Calculated properties

r²SCAN predicts that Pt3Au7 in C2/m has a colour parameter L* of 82, an a* of 1, a b* of 4 and a CIELAB chroma C* of 4.
r²SCAN gives Ba4Pd2Ag5 in P2/m a colour parameter L* of 73, an a* of 0.00, a b* of 2 and a CIELAB chroma C* of 2.
r2SCAN+rVV10 gives La6Co2Rh in P-31m a colour parameter L* of 78, an a* of -2, a b* of -3 and a CIELAB chroma C* of 3.
r²SCAN predicts that Hf3Ir2Ga3 in P-62m has a colour parameter L* of 79, an a* of -1, a b* of 4 and a CIELAB chroma C* of 4.
r²SCAN predicts that Ca₂AgGa₄Al₃ in P4̄m2, no. 115 has a colour parameter L* of 79, an a* of 0.00, a b* of -6 and a CIELAB chroma C* of 6.
r²SCAN predicts that Mg₆GaAl₂ in C2/c, no. 15 has a colour parameter L* of 94, an a* of 0.00, a b* of 0.00 and a CIELAB chroma C* of 0.00.
r²SCAN gives Zr6Zn23 in Fm-3m a colour parameter L* of 80, an a* of -4, a b* of 3 and a CIELAB chroma C* of 5.
r²SCAN gives YCoZn₄ in F4̄3m, no. 216 a colour parameter L* of 81, an a* of 0.00, a b* of -1 and a CIELAB chroma C* of 1.
r²SCAN gives Rh₅PdIn₆ in Cmmm, no. 65 a colour parameter L* of 74, an a* of 1, a b* of 8 and a CIELAB chroma C* of 8.
r²SCAN gives YAl₄ in Imma, no. 74 a colour parameter L* of 85, an a* of 1, a b* of -1 and a CIELAB chroma C* of 1.
r²SCAN gives Sr₃In₂Ga₃ in Cmcm, no. 63 a colour parameter L* of 81, an a* of -2, a b* of -2 and a CIELAB chroma C* of 3.
r²SCAN predicts that Ca2LaGeN in P4/mmm has a colour parameter L* of 66, an a* of 0.00, a b* of -4 and a CIELAB chroma C* of 4.
r²SCAN gives MgTaB₄ in Immm, no. 71 a colour parameter L* of 75, an a* of 1, a b* of 4 and a CIELAB chroma C* of 4.
r²SCAN predicts that Fe₂HfSn in Fm3̄m, no. 225 has a colour parameter L* of 69, an a* of 8, a b* of 0.00 and a CIELAB chroma C* of 8.
r²SCAN predicts that Ca₃Zn₂In₄ in C2/m, no. 12 has a colour parameter L* of 83, an a* of 2, a b* of 7 and a CIELAB chroma C* of 8.
r²SCAN gives CaYZnAl in F-43m a colour parameter L* of 78, an a* of 0.00, a b* of -5 and a CIELAB chroma C* of 5.
r²SCAN gives Ti₂Pt₃Zn₂ in R3̄m, no. 166 a colour parameter L* of 74, an a* of 4, a b* of 0.00 and a CIELAB chroma C* of 4.
r²SCAN predicts that SrTa₂Ir₂ in I4/mmm, no. 139 has a colour parameter L* of 70, an a* of 3, a b* of -2 and a CIELAB chroma C* of 4.
r²SCAN gives Sr₃AuAl₃Si₂ in P6̄2m, no. 189 a colour parameter L* of 81, an a* of -2, a b* of 5 and a CIELAB chroma C* of 5.
r²SCAN predicts that ScZr₃ in Imm2, no. 44 has a colour parameter L* of 83, an a* of 0.00, a b* of 2 and a CIELAB chroma C* of 2.
r²SCAN gives Sc₈C₃NS₄ in R3̄m, no. 166 a colour parameter L* of 66, an a* of -1, a b* of 2 and a CIELAB chroma C* of 3.
r²SCAN gives ScPd12Bi3 in P4/mmm a colour parameter L* of 83, an a* of -1, a b* of 2 and a CIELAB chroma C* of 2.
r²SCAN predicts that MgPd6Pt in P4/mmm has a colour parameter L* of 85, an a* of 1, a b* of 5 and a CIELAB chroma C* of 5.
r²SCAN gives Au₆Ga₂Sn in C2/m, no. 12 a colour parameter L* of 89, an a* of -1, a b* of 5 and a CIELAB chroma C* of 5.